Simulation summary

formula  theory  remark  shortest Cu-Cu distance [Å]
Σ33 (118)[1-10] symmetric tilt grain boundary in fcc Cu  r2SCAN meta-GGA  may include another fault beside the boundary; a lower structure may exist; may depend on the cell's size  2.38